{"compound": "δ′-Ti2N", "space_group": "No. 141", "system": "(001) surface plane, 4.4 Å thick layer", "method": "optB86b-vdW", "WF [eV]": 3.47}
{"compound": "orthorhombic ThAlPt2", "space_group": "No. 63", "method": "MACE-MPA-0 (machine-learned potential)", "E_form [eV atom⁻¹]": -1.06}
{"compound": "trigonal Sn4Ge8Se3STe8", "space_group": "No. 156", "method": "PET-MAD-S 1.6 (machine-learned potential)", "incompressibility [GPa]": 28}
{"compound": "ZrO2", "system": "(001) film, t ≈ 8 Å, outermost O atoms replaced with Se", "method": "SCAN", "IP [eV]": 6.16}
{"compound": "rhombohedral ordered SnS0.5Se0.5", "space_group": "No. 166", "system": "(11-20) surface plane, 8.3 Å thick layer", "method": "MS2", "calculated electronic band gap [eV]": 0.82}
{"compound": "rhombohedral TiMn2B6", "space_group": "No. 166", "method": "revPBE", "near-Fermi-level density of states (DOS, window half-width ≈ 0.4 eV) [states/eV per atom]": 0.401, "DOS spin polarization near EF [%]": 11.55, "maximum site-projected spin moment [μ_B]": 2.492}
{"compound": "orthorhombic PdNiGeSi", "space_group": "No. 31", "system": "(100) surface plane, 6.7 Å thick layer", "method": "r2SCAN", "near-Fermi-level density of states (DOS, window half-width ≈ 0.2 eV) [states/eV per atom]": 0.369}
{"compound": "A15 Cr3Si", "system": "Al on the Si site, sublattice concentration 1/8", "method": "PBEsol", "ΔE_sub [eV]": 1.27}
{"compound": "orthorhombic FeGeSi", "space_group": "No. 46", "system": "(010) surface plane, 5.7 Å thick layer", "method": "PBEsol", "surface formation energy [J m-2]": 1.78}
{"compound": "Cd3HgTe4", "space_group": "Cm", "system": "(010) surface, 6.9 Å film", "method": "PBEsol", "mean nearest-neighbour (NN) spacing [Å]": 2.768, "extent of the slab's atomic coordinates along the surface normal [Å]": 5.009, "shortest interatomic distance [Å]": 2.746}
{"compound": "Mn2Co", "space_group": "Fmmm", "system": "(001) surface, 18.0 Å film", "method": "PBEsol", "near-Fermi-level density of states (DOS, window half-width ≈ 0.2 eV) [states/eV per atom]": 1.875, "DOS spin polarization near EF [%]": 17.50, "maximum site-projected spin moment [μ_B]": 1.935}
{"compound": "AlAs", "space_group": "I-4m2", "system": "under +1.5% of biaxial strain in the (001) plane", "method": "PBE", "a-axis length [Å]": 4.114, "c lattice constant [Å]": 5.651}